First-principles data

r²SCAN run on TaIn3F6 (space group #2) finished: mass density = 5.51 g/cc, energy relative to competing phases = 27 meV per atom, atomization energy per atom = 4.52 eV/atom, total DOS at the Fermi energy = 0.07 per eV per atom
r²SCAN run on TcZrNaH6 (space group #166) finished: mass density = 4.41 g/cc, energy relative to competing phases = 6 meV per atom, atomization energy per atom = 3.42 eV/atom